Computed values

Q: What does r²SCAN+rVV10 give for Ir (111) on top of RuB2 (210) (ruthenium diboride structure)?
A: The ideal work of separation (W_sep) is 4.03 J m-2, the effective work of adhesion min(W_sep, 2γ_metal) is 4.03 J m-2, the wetting angle θ is 67 deg and the interfacial spacing d is 1.39 Å.